Compound & Symmetry & Case & Theory & Remark & Result & measured \\
\hline
IrRh & #166 & - & r2SCAN meta-GGA & - & principal EFG component V$_{zz}$ at the Rh site -0.10 ×10²¹ V/m²; principal EFG component V$_{zz}$ at the Ir site 3.22 ×10²¹ V/m²; quadrupole asymmetry parameter for iridium 0.00; absolute value of the nuclear quadrupole coupling constant of iridium 63.4 MHz; highest NQR transition frequency for Ir 31.7 MHz & - \\
Bi$_2$OS$_2$ & #129 & Bi vacancy, Wyck. 2c, x/a = 0.25, y/b = 0.25, z/c = 0.63 & HSE06 hybrid DFT & further charges may be stable & (+/3+) transition level above the valence band 0.09 eV; (+/3+) transition level below the conduction band 1.20 eV; (3-/+) transition level above the valence band 0.71 eV; (3-/+) transition level below the conduction band 0.57 eV & - \\
Mn$_6$TiSi$_6$ & #191 & - & r2SCAN+SOC & - & magnetic anisotropy constant K 0.051 MJ/m³; magnetic anisotropy ΔE 0.0087 meV per magnetic atom & - \\
Fe2Ga & P-62m & - & r2SCAN meta-GGA & elastically unstable & elastic stiffness C44 -24.1 GPa & - \\
InPt$_2$Sc & #123 & - & r2SCAN meta-GGA & - & principal EFG component V$_{zz}$ at the Pt site -11.6 ×10²¹ V/m²; quadrupole asymmetry parameter for platinum 0.01 & - \\
AlFeZr$_4$ & #124 & - & r2SCAN+SOC & - & μ$_{orb}$ of Zr (spins ∥ c) -0.011 μB; μ$_{orb}$ of Fe (spins ∥ c) 0.037 μB; Zr orbital moment for magnetization along the a axis -0.011 μB & - \\
Sr$_5$O$_{13}$P$_3$ & #176 & calculated at 300 K & r2SCAN meta-GGA & - & ω at 90% κ$_{ph}$ accumulation 154 cm⁻¹ & - \\
Co$_8$ZrHf$_3$ & #160 & - & r2SCAN+SOC & - & magnetic anisotropy constant K 0.25 MJ/m³; magnetic anisotropy ΔE 0.032 meV per magnetic atom; magnetocrystalline anisotropy field μ₀H_A 1.1 T; dimensionless magnetic hardness (κ) 0.96; upper bound on (BH)_max 66 kJ/m³ & - \\
AgCuB$_2$F$_8$ & #164 & - & r2SCAN+SOC & The undoped crystal's own electrons and holes change the coefficient by 10 μV/K or more up to 10¹⁹ per cm³ at 600 K and up to 10²⁰ at 900 K, and the second set's often at heavier doping and lower temperature too. Those values, of which some even have their sign reversed, hang on the gap, and on giving electrons and holes the same relaxation time. r2SCAN usually makes a gap too narrow. HSE06 gives these bands a gap of 3.28 eV; The holes are so heavy that they may hop rather than move in bands, which the calculation assumes & intrinsic Seebeck coefficient along the a axis at 600 K -890 μV K⁻¹; undoped c-axis Seebeck coefficient at 600 K -890 μV K⁻¹ & - \\
VZrSi$_2$O$_7$ & #5 & - & r2SCAN+U & - & r.m.s. amplitude of vibration of zirconium parallel to the a axis at 298 K 0.059 angstrom; u$_{rms}$(Zr) along b at 298 K 0.059 angstrom; root-mean-square displacement of zirconium along the c axis at 298 K 0.061 angstrom; r.m.s. amplitude of vibration of vanadium parallel to the a axis at 298 K 0.069 angstrom; u$_{rms}$(V) along b at 298 K 0.065 angstrom; root-mean-square displacement of vanadium along the c axis at 298 K 0.072 angstrom & - \\
KCaMnBr6 & P-31c & - & HSE06 hybrid DFT & - & magnitude of the largest Mn magnetic moment within atomic spheres 4.18 μB & - \\
GaAgLa$_6$ & #139 & - & r2SCAN meta-GGA & - & shortest La–Ag distance 3.27 angstrom; shortest La–Ga distance 3.27 angstrom; La–La nearest-neighbor distance 3.57 angstrom & - \\
Hf2Au2Zn15 & R-3m & - & r2SCAN meta-GGA & - & absolute value of the nuclear quadrupole coupling constant of gold 50.6 MHz; highest NQR transition frequency for Au 25.3 MHz & - \\
ZnIrZr$_4$ & #97 & - & r2SCAN meta-GGA & - & absolute value of the nuclear quadrupole coupling constant of iridium 81.5 MHz; highest NQR transition frequency for Ir 40.7 MHz & - \\
rhombohedral Bi2Te3 & R-3m & - & HSE06+SOC & - & Seebeck coefficient α at 600 K without doping 9 μV K⁻¹; Seebeck coefficient α at 900 K without doping 7 μV K⁻¹ & - \\
Sn$_2$Be$_2$AsP$_3$ & #5 & - & HSE06+SOC & - & intrinsic Seebeck coefficient at 900 K with DOS scattering 247 μV K⁻¹ & - \\
alpha-V$_2$Mg$_2$O$_7$ & #14 & vanadium vacancy, site multiplicity 4, Wyckoff letter e, coordinates 0.36 0.74 0.03 & r2SCAN with HSE06 band edges & further charges may be stable & (2+/3+) triple donor level above the valence band 0.80 eV; (2+/3+) triple donor level below the conduction band 3.98 eV & - \\
Ba$_2$TeSe & #59 & - & HSE06+SOC & - & intrinsic electrical conductivity divided by the relaxation time at 900 K 1.2e-05 ×10¹⁸ per Ω m s & - \\
stephanite (Ag$_5$SbS$_4$) & - & r2SCAN-optimized structure & G₀W₀@PBE & - & computed VBM–CBM gap 1.35 eV & band gap 1.6 eV (stephanite) \\
Ni2PtAu & P4/nmm & - & r2SCAN+SOC & - & μ$_{orb}$ of Pt (spins ∥ c) 0.096 μB; Pt orbital moment for magnetization along the a axis 0.104 μB & - \\
FeCuGe & P4/nmm & - & r2SCAN+SOC & - & μ$_{orb}$ of Fe (spins ∥ c) 0.043 μB; Fe orbital moment for magnetization along the a axis 0.056 μB & - \\
alpha-La$_2$S$_3$ & - & - & r2SCAN+SOC & The undoped crystal's own electrons and holes change the coefficient by 10 μV/K or more up to 10¹⁸ per cm³ at 900 K, and the second set's often at heavier doping and lower temperature too. Those values hang on the gap, and on giving electrons and holes the same relaxation time. r2SCAN usually makes a gap too narrow. HSE06 gives these bands a gap of 1.68 eV & intrinsic Seebeck coefficient along the a axis at 600 K -514 μV K⁻¹; intrinsic b-axis thermopower at 600 K -701 μV K⁻¹; undoped c-axis Seebeck coefficient at 600 K -538 μV K⁻¹ & - \\
antiperovskite IrMn$_3$N & - & - & r2SCAN+SOC & - & μ$_{orb}$ of Mn (spins ∥ c) 0.036 μB; μ$_{orb}$ of Ir (spins ∥ c) -0.003 μB; Mn orbital moment for magnetization along the a axis 0.035 μB & - \\
Mo$_3$Te$_2$Se$_2$S$_2$ & #156 & positive charge carriers (holes) & HSE06+SOC & - & maximum power factor divided by relaxation time at room temperature 0.86 ×10¹⁰ W/(m K² s); maximum power factor divided by relaxation time at 600 K 1.4 ×10¹⁰ W/(m K² s); maximum power factor divided by relaxation time at 900 K 1.7 ×10¹⁰ W/(m K² s) & - \\